DFT results

Ba₂₆YO₂₆N in No. 225; r²SCAN0; atomic volume 20.8 Å3/atom
CsAgZrSeS₂ in No. 11; r²SCAN; atomic volume 27.1 Å3/atom
delta-Mn₂GeO₄; r²SCAN+U; atomic volume 10.3 Å3/atom
WMoTeSe3 in Cm; HSE; atomic volume 24.2 Å3/atom
ThB₂C in No. 166; r²SCAN; atomic volume 12.4 Å3/atom
TiVO4(OH) in P21/c; r²SCAN+U; atomic volume 11.8 Å3/atom
Na3Cu9P4S16 in P-4m2; HSE; atomic volume 18.9 Å3/atom
CsNaAl2Te2S2 in C2/m; r²SCAN+rVV10; atomic volume 30.8 Å3/atom
Zr₂NbN₃ in No. 164; GGA-PBEsol; atomic volume 11.3 Å3/atom
Ba₃SrPt₃Si₂₀ in No. 223; r²SCAN; atomic volume 20.5 Å3/atom
Ag₃Zr₂O₆ in No. 193; r²SCAN; atomic volume 17.2 Å3/atom
TaMo₂N in No. 129; r²SCAN; atomic volume 13.2 Å3/atom
SrLa₃Cu₂N₄ in No. 38; r²SCAN; atomic volume 17.5 Å3/atom
NbGe in No. 198; r²SCAN; atomic volume 16.9 Å3/atom
Sr₃Pd₄H₁₂ in No. 187; r²SCAN; atomic volume 11.9 Å3/atom
Pb31PdSe32 in C2/m; HSEsol; atomic volume 28.2 Å3/atom
Ca₁₀O(AsO₄)₆ in No. 174; r²SCAN; atomic volume 14.2 Å3/atom
GaP₄N₇ in No. 15; r²SCAN+rVV10; atomic volume 11.5 Å3/atom
Hg2Cd2TeS3 in Cmm2; r²SCAN+rVV10; atomic volume 27.5 Å3/atom
NiFe₂Si₂O₈ in No. 14; r²SCAN+U; atomic volume 10.8 Å3/atom
Cs₂HgBe₁₁NiHf₁₂Te₁₂ in No. 1; r²SCAN+rVV10; atomic volume 23.9 Å3/atom
TaPt₉In₂ in No. 164; r²SCAN; atomic volume 16.0 Å3/atom
MnGe₇V₈O₃₂ in No. 42; r²SCAN+U; atomic volume 9.6 Å3/atom
NaGa₃O₅ in No. 12; r²SCAN; atomic volume 10.5 Å3/atom
K2Br in P63/mmc; r²SCAN+rVV10; atomic volume 47.8 Å3/atom
LiGaGe₃P₄ in No. 11; r²SCAN; atomic volume 21.5 Å3/atom
Y₅Zr₂BCl₁₂ in No. 2; r²SCAN+rVV10; atomic volume 24.1 Å3/atom
Pd15Se2 in Pmmm; r²SCAN; atomic volume 16.4 Å3/atom
InW₂O₆ in No. 46; r²SCAN; atomic volume 15.3 Å3/atom
W3Ni2CP in Fd-3m; r²SCAN; atomic volume 11.8 Å3/atom
Ge₁₁Se₂₀F₄ in No. 81; r²SCAN+rVV10; atomic volume 25.3 Å3/atom
KInNb2B4O12 in Pc; r²SCAN; atomic volume 13.5 Å3/atom